Within DFT-r2SCAN, a complex of a vacancy on the N sublattice and P replacing Si (VN–PSi) in β-Si3N4 (q = +2, 3-fold coordinated N site, host N–Si bond lengths 1.73–1.74 Å) (remark: such values missed their lab check; the frozen core may make Si's shifts 10 to 20% too large) is found to have an initial-state Si 2p binding-energy shift from the perfect crystal (one atom 2.2 Å from the defect's centre) of 1.56 eV, an initial-state Si 2p binding-energy shift from the perfect crystal (one atom 3.1 Å from the defect's centre) of 0.98 eV, an initial-state Si 2p binding-energy shift from the perfect crystal (one atom 3.2 Å from the defect's centre, the lower in value of 2 sorts there) of 0.98 eV, an initial-state Si 2p binding-energy shift from the perfect crystal (one atom 3.2 Å from the defect's centre, the higher in value of 2 sorts there) of 1.37 eV, an initial-state Si 2p binding-energy shift from the perfect crystal (one atom 3.5 Å from the defect's centre) of 0.92 eV and an initial-state Si 2p binding-energy shift from the perfect crystal (one atom 3.7 Å from the defect's centre) of 0.96 eV.
A complex of Cl in an interstitial position and substitutional Sb (Cl_i–Sb_Si) in Si (q = 0) was studied in DFT-r2SCAN (remark: such values missed their lab check; one k-point can split like atoms by about 0.3 eV; the frozen core may make Si's shifts 10 to 20% too large), where its initial-state Si 2p binding-energy shift from the perfect crystal (one atom 4.6 Å from the defect's centre, the higher in value of 2 sorts there) equals 0.13 eV, its initial-state Si 2p binding-energy shift from the perfect crystal (one atom 5.9 Å from the defect's centre) equals -0.19 eV, its initial-state Si 2p binding-energy shift from the perfect crystal (one atom 6.0 Å from the defect's centre) equals -0.21 eV, its initial-state Si 2p binding-energy shift from the perfect crystal (one atom 6.1 Å from the defect's centre) equals -0.22 eV and its initial-state Si 2p binding-energy shift from the perfect crystal (one atom 6.2 Å from the defect's centre) equals -0.15 eV.
Within DFT-r2SCAN, Ru on Si's site in 4H-SiC (P63mc) (4H polytype, charge 0, on the Si site with 4 C at 1.89 to 1.90 Å) (remark: such values missed their lab check; the frozen core may make Si's shifts 10 to 20% too large) is found to have an initial-state Si 2p binding-energy shift from the perfect crystal (mean over 11 atoms 3.1 Å from the defect's centre) of -0.06 eV.
Pt in an interstitial position (Pt_i) in alpha-quartz SiO2 (q = 0) was studied in DFT-r2SCAN (remark: such values missed their lab check; the frozen core may make Si's shifts 10 to 20% too large), where its initial-state Si 2p binding-energy shift from the perfect crystal (one atom 2.3 Å from the defect's centre) equals -0.03 eV, its initial-state Si 2p binding-energy shift from the perfect crystal (one atom 2.7 Å from the defect's centre) equals 0.09 eV, its initial-state Si 2p binding-energy shift from the perfect crystal (mean over 2 atoms 3.0 Å from the defect's centre) equals 0.55 eV and its initial-state Si 2p binding-energy shift from the perfect crystal (one atom 3.3 Å from the defect's centre) equals 0.20 eV.